Simulation summary

| Compound | Symmetry | Functional | P-site Vzz [×10²¹ V/m²] | Asymmetry parameter of the electric field gradient at P |
|---|---|---|---|---|
| C2H6N4O4PRb | Fdd2 | r2SCAN+rVV10 | -5.57 | 0.45 |